With r²SCAN, we obtain for Ru substituting for Si at the coincidence interface of C54 TiSi2(001) with Ru(0001) (0.79 nm² of interface per impurity atom, 1:3 surface cell coincidence, in-plane misorientation 29.9°, Ru slab strained by 2% and 1.4%, a axis shortest and c axis longest) (remark: not checked against measurements; an idealized interface, with no sites tried inside the Ru; the conductor would break within itself first) a FS segregation energy from bulk TiSi2 substitution to the Ru fracture surface (negative = bound) of 0.58 eV.